According to DFT-PBEsol, Ga2Pd2YZn (space group P-3m1, No. 164) has a theoretical energy gap of 0.00 eV.

At the SevenNet-l3i5 (machine-learned potential) level, AlO3PSe (space group P1, No. 1) (remark: without LO-TO splitting) shows a highest Γ-point phonon frequency of 1033 cm^-1.

According to DFT (LDA), Sb2Sc3Zr (space group P-4m2, No. 115) has an electronic density of states near the Fermi level (within about 0.2 eV) of 0.876 states/eV per atom.

At the r2SCAN+SOC level, Au2Cu2SnSb (space group I4mm) (+2% biaxial strain in the (001) plane, other dimensions held) shows a theoretical energy gap of 0.00 eV.

At the hybrid DFT (HSE06) level, MnCo2Al (space group Fm-3m) (+2.4% biaxial strain in the (111) plane) (remark: doubtful) shows a mean atomic volume of 14.0 Å³ per atom.

At the M08-HX level, CdHgTe3Zn (space group P3m1, No. 156) (remark: doubtful: differences from other cells or methods may come from unequal k-meshes, smearings or other settings) shows a theoretical energy gap of 3.34 eV.

According to hybrid DFT (HSE06), CSiSn (space group P-3m1, No. 164) ([1-100] axis strained uniaxially by +3%) has a strain energy per atom of 9.878 meV/atom and a uniaxial stress (+ tensile, − compressive) of 5.846 GPa.

According to PET-MAD-S 1.6 (machine-learned potential), BaFSe2Y (space group P4/mmm, No. 123) ((001) in-plane biaxial strain of -2%) has a mean atomic volume of 26.4 Å³ per atom.

According to DFT-PBEsol, Hf2N2Ti (space group R3m, No. 160) has an electronic density of states near the Fermi level (within about 0.2 eV) of 0.703 states/eV per atom, a single-crystal elastic constant C11 of 331.6 GPa, a single-crystal elastic constant C12 of 100.7 GPa, a single-crystal elastic constant C13 of 134.2 GPa, a single-crystal elastic constant C33 of 387.4 GPa and a single-crystal elastic constant C44 of 19.32 GPa.

At the DFT (r2SCAN) level, AgAu (space group Pmma) (on the lattice of PdAu) shows an electronic density of states near the Fermi level (within about 0.2 eV) of 0.235 states/eV per atom and a mean carrier speed at the Fermi energy of 12.62 10⁵ m/s.

At the r2SCAN50 level, ordered In0.75Al0.25P0.75Sb0.25 (space group Pmm2, No. 25) shows a theoretical energy gap of 3.46 eV.

According to HSE06+BSE, O5PTa (space group P4/nmm, No. 129) (under 20 GPa pressure) has an EB of the lowest-lying direct exciton of 1.014 eV, a photon energy of the first optically allowed exciton resonance of 5.013 eV and a refractive index at 589 nm including excitonic effects of 2.114.

At the r2SCAN+D3(BJ) level, GaPSe4 (space group P-42c, No. 112) shows a lowest zone-center optical phonon frequency (negative if imaginary) of 46.02 cm^-1.

At the DFT-PBEsol level, BeCdGeTe4 (space group I-4, No. 82) shows a mean atomic volume of 29.3 Å³ per atom.

According to hybrid DFT (HSE06), GaNbRu3Ti (space group Amm2, No. 38) ([001] axis strained uniaxially by -1.5%) has a mean atomic volume of 14.3 Å³ per atom.

At the DFT-PBEsol level, MgO8P2Si (space group C2/m, No. 12) shows a formation energy from the elements of -2.51 eV/atom.